Calculated properties

We ran PBEsol on tetragonal ZnLa<sub>2</sub> [I4/mmm] and found that its magnetic moment is 0.00 μB/atom.
We ran r2SCAN+rVV10 on α-AlLiH<sub>4</sub> and found that its magnetic moment is 0.00 μB/atom.
We ran r2SCAN on KNi2In6Ga3 [P6/mmm] and found that its magnetic moment is 0.00 μB/atom.
We ran r2SCAN+rVV10 on LiPb2SbTe4 [C2/m] and found that its magnetic moment is 0.00 μB/atom.
We ran r2SCAN on trigonal ZnAg<sub>2</sub>TeI<sub>2</sub> [P3m1] and found that its magnetic moment is 0.00 μB/atom.
We ran r2SCAN on trigonal Sn<sub>2</sub>K<sub>2</sub>Ge<sub>2</sub>O<sub>7</sub> [P-3m1] and found that its magnetic moment is 0.00 μB/atom.
We ran r2SCAN+rVV10 on rhombohedral MgLiCl<sub>3</sub> [R3] and found that its magnetic moment is 0.00 μB/atom.
When CaBeI4 [Cmcm] is calculated with r2SCAN+rVV10, the magnetic moment is 0.00 μB/atom.
We ran r2SCAN on tetragonal CsAsO<sub>2</sub> [I-4] and found that its magnetic moment is 0.00 μB/atom.
We ran r2SCAN+rVV10 on monoclinic Li<sub>3</sub>BN<sub>2</sub> [C2/m] and found that its magnetic moment is 0.00 μB/atom.
We ran r2SCAN+rVV10 on ThHfZr2N4 [R3m] and found that its magnetic moment is 0.00 μB/atom.
We ran r2SCAN+rVV10 on NaPO3 [P21] and found that its magnetic moment is 0.00 μB/atom.
We ran HSE06 on tetragonal CaRbSb [P4/nmm] and found that its magnetic moment is 0.00 μB/atom.
When orthorhombic NiNbSi [Pnma] is calculated with r2SCAN, the magnetic moment is 0.00 μB/atom.
When cubic BeIrFeV [F-43m] is calculated with r2SCAN, the magnetic moment is 0.00 μB/atom.
We ran r2SCAN+rVV10 on SrCa2I6 [P312] and found that its magnetic moment is 0.00 μB/atom.
We ran r2SCAN+rVV10 on tetragonal SnCrCs<sub>2</sub>Br<sub>6</sub> [P4/mmm] (remark: the magnetic order is undecided) and found that its magnetic moment is 0.40 μB/atom.
We ran r2SCAN on rhombohedral SrOI<sub>2</sub> [R3m] and found that its magnetic moment is 0.00 μB/atom.
We ran r2SCAN on cubic AlNb<sub>6</sub>Sb [Pm-3] (remark: the magnetic order is undecided) and found that its magnetic moment is 0.16 μB/atom.
When monoclinic ordered Hf<sub>0.5</sub>Zr<sub>0.5</sub>SnO<sub>4</sub> [P2] is calculated with r2SCAN, the magnetic moment is 0.00 μB/atom.
We ran r2SCAN on trigonal GaSr<sub>2</sub>Si<sub>3</sub> [P3m1] and found that its magnetic moment is 0.00 μB/atom.
When Ca2ZnH6 [Fm-3m] is calculated with r2SCAN, the magnetic moment is 0.00 μB/atom.
We ran r2SCAN on orthorhombic Ga<sub>8</sub>AuCu [Cmmm] and found that its magnetic moment is 0.00 μB/atom.
When orthorhombic ordered Rb<sub>0.5</sub>K<sub>0.5</sub>AuI<sub>2</sub> [I222] is calculated with r2SCAN+rVV10, the magnetic moment is 0.00 μB/atom.
We ran r2SCAN+rVV10 on hexagonal Mg<sub>2</sub>SbN [P6<sub>3</sub>/mmc] and found that its magnetic moment is 0.00 μB/atom.
When rhombohedral TiLi<sub>5</sub>B<sub>4</sub> [R-3m] is calculated with r2SCAN, the magnetic moment is 0.00 μB/atom.
We ran r2SCAN on tetragonal Y<sub>4</sub>SiSb<sub>2</sub>Br [I4/mmm] and found that its magnetic moment is 0.00 μB/atom.
When tetragonal ZrMg<sub>2</sub>Li [P4/mmm] is calculated with PBE, the magnetic moment is 0.00 μB/atom.
We ran HSE06 on Ba2BiTaO6 [R-3] and found that its magnetic moment is 0.00 μB/atom.
When monoclinic PdNa<sub>2</sub>S<sub>2</sub> [C2/m] is calculated with r2SCAN+rVV10, the magnetic moment is 0.00 μB/atom.
We ran r2SCAN on trigonal ordered K<sub>0.75</sub>Na<sub>0.25</sub>SrBi [P-3m1] and found that its magnetic moment is 0.00 μB/atom.
When Y20Al19B18 [P-3m1] is calculated with r2SCAN, the magnetic moment is 0.00 μB/atom.